Mg4Ag5Bi (space group P4/mmm); PBEsol (remark: without LO-TO splitting); top optical phonon 258 cm-1
LaScC (space group Pmmn); PET-OMat-S (machine-learned potential) (remark: without LO-TO splitting); top optical phonon 431 cm-1
Sc3RhNi2 (space group P4/mmm); PET-OMat-S (machine-learned potential) (remark: without LO-TO splitting); top optical phonon 283 cm-1
Zn2GaPN4 (space group I-4); PET-MAD-S 1.6 (machine-learned potential) (remark: without LO-TO splitting); top optical phonon 868 cm-1